r²SCAN+U shifted to the HSE06 gap run on MgCrV(PO4)2(OH)2 (P-1) finished: E_onset (direct absorption, α = 1/μm) = 4.40 eV, calculated onset energy in excess of the band gap E_g = 1.15 eV, E_onset (direct absorption, α = 10/μm) = 4.59 eV, absorption coefficient at 589 nm from direct transitions = 0.00 per μm, limiting efficiency of a 0.5-micrometre-thick solar cell based on the direct absorption spectrum = 0.4 %
r2SCAN meta-GGA run on AgZr3S6 (R-3) finished: CIELAB lightness L* = 65, CIE 1976 a* coordinate = -2, b* coordinate in CIELAB colour space = 1, CIELAB chroma C* = 3
r²SCAN+rVV10 run on C18H20MnN4O8 (P-1) finished: stiffness matrix element C44 = 7.8 GPa, stiffness matrix element C55 = 17.9 GPa, stiffness matrix element C66 = 6.2 GPa, stiffness matrix element C14 = -3.5 GPa, stiffness matrix element C15 = -5.2 GPa, stiffness matrix element C16 = 5.4 GPa
r2SCAN meta-GGA run on YBi2O4Se (P4/mmm) finished: calculated energy gap = 0.00 eV